With PBEsol, from the optical spectrum, we obtain for LiAl₂ in I4/mmm (wavelength: 633, thickness: 10) a plasma energy of the free electrons of 7.71 eV.
In experiments on RhSi (phase not stated), the plasma energy is 1.4 eV (single crystal, unscreened, approximate, optical reflectivity). Calculations on RhSi in Pnma (wavelength: 800, thickness: 10) with PBEsol, from the optical spectrum yield a plasma energy of the free electrons of 2.33 eV.
With r²SCAN+rVV10, from the optical spectrum, we obtain for Ac2SnTe4Se3 in Amm2 a plasma energy of the free electrons of 5.23 eV.
With r²SCAN+rVV10, from the optical spectrum, we obtain for KPd₃IrTe₅ in R3m a plasma energy of the free electrons of 2.38 eV.
With r²SCAN, from the optical spectrum, we obtain for PdGaAl in F4̄3m a plasma energy of the free electrons of 8.71 eV.
With r²SCAN, from the optical spectrum, we obtain for PtGaGe in F4̄3m a plasma energy of the free electrons of 6.96 eV.
Calculations on PdInPb in F-43m with r²SCAN, from the optical spectrum yield a plasma energy of the free electrons of 7.15 eV.
With r²SCAN, from the optical spectrum, we obtain for Mg4Cd2In2Te in P-3m1 a plasma energy of the free electrons of 5.70 eV.
With r²SCAN+rVV10, from the optical spectrum, we obtain for AcTeSe in Immm a plasma energy of the free electrons of 3.30 eV.
With r²SCAN+rVV10, from the optical spectrum, we obtain for YThTe₄I in Amm2 a plasma energy of the free electrons of 3.68 eV.
Calculations on LiSn in Pm-3m with r²SCAN+rVV10, from the optical spectrum yield a plasma energy of the free electrons of 9.25 eV.
Calculations on SrSb₃ in Pm3̄m with r²SCAN+rVV10, from the optical spectrum yield a plasma energy of the free electrons of 7.15 eV.